Calculated properties

CaMgMn4O10 (space group Amm2); PBEsol+DMFT (remark: not the ground state); largest local d moment surviving at long times in the paramagnet: 2.830 μB; largest equal-time local magnetic moment of any d shell: 3.052 μB
LaScRu2O6 (space group R3); SevenNet-0 (machine-learned potential) (remark: doubtful: it relaxed to a cell whose proportions differ from the given one's by over 8%); formation energy: -2.08 eV/atom
PbSn4O9 (space group No. 5); GW (G0W0 from HSE06); computed electronic band gap: 4.60 eV
V2Zr3S3Se7 (space group No. 156); rev-vdW-DF2; electronic density of states near the Fermi level (within about 0.4 eV): 0.473 states/eV per atom; spin polarisation of the electronic states near the Fermi level: 60.95 %; largest single-site spin moment (m_max): 1.268 μB